First-principles data

Within PBE0-D3(BJ)/SMD//B3LYP-D4, Si–H oxidation in Si(GeH$_{3}$)F$_{2}$–H (SiGe model cluster) by HO$_{2}$⁻(aq) (+3 explicit H₂O, c(etchant) = 1 mol/L, stepwise oxidation, alternative to the most favorable path found) (remark: this method missed its lab check; rough, as a constrained structure stands in for a saddle) is found to have an overall free-energy barrier ΔG‡ (25 °C, largest climb from the reactants or any earlier minimum) of 53.3 kJ/mol.
the aqueous cleavage of the Si-O bond of Si(CH3)3-OSiH3 (a cluster model of a low-k organosilicate) by water (helped by F⁻) (extra explicit H2O: 3, etchant: 1 mol/L, pathway: direct, no adduct) was studied in r2SCAN-D4/SMD//B3LYP-D4 (remark: this method missed its lab check), where its overall free-energy barrier ΔG‡ (25 °C, largest climb from the reactants or any earlier minimum) equals 111.7 kJ/mol and its log10(k$_{Eyring}$/s⁻¹) per bond at 25 °C with 1 mol/L etchant equals -6.8.